Calculated properties

Within r2SCAN meta-GGA, ZrIrGe₂ (Immm) is found to have a 4d-projected electron count per Zr site in the occupied bands of 3.0, a Zr 4d-band center vs. EF (occupied states) of -2.65 eV, a 5d-projected electron count per Ir site in the occupied bands of 8.1, an Ir 5d-band center vs. EF (occupied states) of -3.67 eV, a 4s-projected electron count per Ge site in the occupied bands of 1.4 and a Ge 4s-band center vs. EF (occupied states) of -9.62 eV. Within r2SCAN meta-GGA, NbPd8 (I4/mmm) is found to have a PDOS(EF) of niobium 4d orbitals per eV per atom of Nb of 0.43 and a PDOS(EF) of palladium 4d orbitals per eV per atom of Pd of 0.57. Within r2SCAN meta-GGA, Ca₄InGe (C2/c) is found to have a reflectivity for light of wavelength 450 nm of 44 %, a reflectivity for light of wavelength 550 nm of 54 %, a reflectivity for light of wavelength 633 nm of 60 % and a reflectivity for light of wavelength 650 nm of 60 %. Within r2SCAN+rVV10, K₂SeI₂Br₄ (I4/m) is found to have an electric field gradient Vzz at K of -0.43 ×10²¹ V/m², a K quadrupolar asymmetry parameter ηQ of 0.00, a magnitude of the K quadrupole coupling constant of 0.630 MHz, a K NQR frequency ν_NQR (highest line) of 0.315 MHz, an electric field gradient Vzz at Se of -10.2 ×10²¹ V/m² and a Se quadrupolar asymmetry parameter ηQ of 0.00. CaRu₂As₂ (I4/mmm) was studied in r2SCAN meta-GGA, where its CIELAB lightness L* equals 74, its CIELAB red-green coordinate a* equals 0.00, its b* (CIELAB color) equals 1 and its chroma C* equals 1. Rb3Nb5O14 (P31m) was studied in r2SCAN meta-GGA, where its V/N equals 15 Å³/atom. Within r2SCAN meta-GGA, MnTi5Se10 (P-1) is found to have a C44 of 31.1 GPa, a C55 of 40.8 GPa, a C66 of 29.2 GPa, a C14 of 2.4 GPa, a C15 of -1.8 GPa and a C16 of 3.2 GPa. Within r2SCAN meta-GGA, CrRu2Ir5 (Fmm2) is found to have a C44 of 124 GPa, a C55 of 201 GPa and a C66 of 132 GPa. Within r2SCAN+rVV10, Fr₂HgCl₂F₂ (I4/mmm) is found to have a 5d-projected electron count per Hg site in the occupied bands of 9.9, an occupied Hg 5d band centre relative to the VBM of -4.80 eV, a 3p-projected electron count per Cl site in the occupied bands of 5.6, an occupied Cl 3p band centre relative to the VBM of -1.57 eV, a 2p-projected electron count per F site in the occupied bands of 5.8 and an occupied F 2p band centre relative to the VBM of -1.79 eV. Within r2SCAN meta-GGA, TiMnAs (P-62m) is found to have a reflectivity for light of wavelength 450 nm of 47 %, a reflectivity for light of wavelength 550 nm of 50 %, a reflectivity for light of wavelength 633 nm of 53 % and a reflectivity for light of wavelength 650 nm of 53 %. Sr₃CaMn₂FeO₁₀ (I4mm) was studied in r2SCAN+U, where its logarithmic volume derivative of the magnetic moment equals 0.50 and its K equals 154 GPa. ScHfB₄ (Immm) was studied in r2SCAN meta-GGA, where its 3d-projected electron count per Sc site in the occupied bands equals 1.9, its Sc 3d-band center vs. EF (occupied states) equals -2.68 eV, its 5d-projected electron count per Hf site in the occupied bands equals 2.9, its Hf 5d-band center vs. EF (occupied states) equals -3.31 eV, its 2p-projected electron count per B site in the occupied bands equals 2.5 and its B 2p-band center vs. EF (occupied states) equals -4.04 eV. Within r2SCAN+rVV10, C₁₂H₇LaN₂O₇ (Cc) is found to have a modulus of elasticity in shear of 12.7 GPa, an elastic modulus of 33.8 GPa, a Poisson's ratio of 0.33, a crystallographic density Dx of 2.42 g/cc, a K of 28.5 GPa and an elastic anisotropy index Aᵁ of 2.2. Sr₄PbPt₄O₁₁ (P1̄) was studied in r2SCAN meta-GGA, where its Pugh's ratio B/G equals 2.06, its longitudinal wave velocity equals 4.25 km s⁻¹, its transverse sound velocity equals 2.31 km s⁻¹, its vm equals 2.57 km s⁻¹, its θD equals 315 K and its glass limit of κ_lat equals 0.83 W/m·K. La2SbO5F (P21/c) was studied in HSE06 hybrid DFT, where its computed bandgap energy equals 5.6 eV. MgIr₅Ga₄ (P4/mmm) was studied in r2SCAN meta-GGA, where its small-sphere absorption in water over the 400–700 nm range equals 15 μm²/μm³ and its small-sphere absorption in water over the 700–1350 nm range equals 6.4 μm²/μm³. Within r2SCAN meta-GGA, Cu₃Ag (C2/c) is found to have a Fermi-level density of states of 0.28 per eV per atom. C18H22N2O10 (P-1) was studied in r2SCAN+rVV10, where its electron DOS mass mde equals 14 m0, its NC (300 K) equals 1.3e+21 per cm³, its energy offset of the second conduction band from the first equals 0.95 eV, its effective mass of a hole (m*h) equals 3.5 m0, its valence-band density-of-states effective mass equals 4.8 m0 and its NV (300 K) equals 2.7e+20 per cm³. Y₃Pd₇P₄ (C2/m) was studied in r2SCAN meta-GGA, where its interband contribution to ε2 at 0.5 eV equals 45, its interband contribution to ε2 at 0.75 eV equals 29, its interband contribution to ε2 at 1 eV equals 24, its interband contribution to ε2 at 1.25 eV equals 21, its interband contribution to ε2 at 1.5 eV equals 17 and its interband contribution to ε2 at 2 eV equals 14. Within r2SCAN meta-GGA, Sc₂HfIn (P2₁/m) is found to have a shortest Hf–Hf distance of 2.97 angstrom, a nearest-neighbour Sc–In distance of 3.02 angstrom and a nearest-neighbour Sc–Hf distance of 3.05 angstrom. Within r2SCAN meta-GGA, Na3Sc2AlSe6 (C2/m) is found to have an electron DOS mass mde of 1.6 m0, a NC (300 K) of 5e+19 per cm³, an energy offset of the second conduction band from the first of 0.51 eV, an effective mass of a hole (m*h) of 0.76 m0, a valence-band density-of-states effective mass of 1.7 m0 and a NV (300 K) of 5.4e+19 per cm³. YCuGa (C2/m) was studied in r2SCAN meta-GGA, where its unscreened intraband plasma energy equals 4.09 eV, its minimum unscreened plasma energy over polarizations equals 3.41 eV, its ħω of the lowest plasmon equals 13.70 eV, its negative of the ratio of the real to the imaginary part of the permittivity at 633 nm equals 0.37, its total solar absorptance of an opaque surface equals 43 % and its luminous transmittance of a 10 nm thick film equals 35 %. La5Cu2Ga5 (C2/m) was studied in r2SCAN meta-GGA, where its V/N equals 25 Å³/atom. Within r2SCAN meta-GGA, LaIn (Pmma) is found to have a PDOS(EF) of lanthanum 5d orbitals per eV per atom of La of 0.54, a PDOS(EF) of lanthanum 4f orbitals per eV per atom of La of 0.039, a PDOS(EF) of indium 5s orbitals per eV per atom of In of 0.012 and a PDOS(EF) of indium 5p orbitals per eV per atom of In of 0.11. Within r2SCAN meta-GGA, Ti₃CuO (Cmcm) is found to have a V/N of 13 Å³/atom. K₂SnCl₄F₂ (C2/m) was studied in r2SCAN+rVV10, where its electron DOS mass mde equals 0.75 m0, its NC (300 K) equals 1.6e+19 per cm³, its energy offset of the second conduction band from the first equals 2.99 eV, its effective mass of a hole (m*h) equals 1.7 m0, its valence-band density-of-states effective mass equals 2.4 m0 and its NV (300 K) equals 9.1e+19 per cm³. Within HSE06 hybrid DFT, ZnAu₂F₈ (C2/m) is found to have a computed bandgap energy of 3.5 eV. β-iron tetraphosphide (C2/c) was studied in r2SCAN meta-GGA, where its C46 equals 14.6 GPa. Ba₃CaMg₄ (P4/mmm) was studied in r2SCAN meta-GGA, where its unscreened intraband plasma energy equals 3.57 eV, its minimum unscreened plasma energy over polarizations equals 3.17 eV, its ħω of the lowest plasmon equals 8.48 eV, its negative of the ratio of the real to the imaginary part of the permittivity at 633 nm equals 0.26, its total solar absorptance of an opaque surface equals 39 % and its luminous transmittance of a 10 nm thick film equals 36 %. Within r2SCAN+rVV10, C₇H₆N₄NiS₂ (P2₁/c) is found to have a me* of 39.00 m0. Within r2SCAN meta-GGA, NaCeVO5 (C2/c) is found to have a 2p-projected electron count per O site in the occupied bands of 4.7 and an occupied O 2p band centre relative to the VBM of -1.94 eV. Ce₆PuCoSn₂ (Fm3̄m) was studied in r2SCAN meta-GGA, where its enthalpy of formation equals -0.5 eV per atom.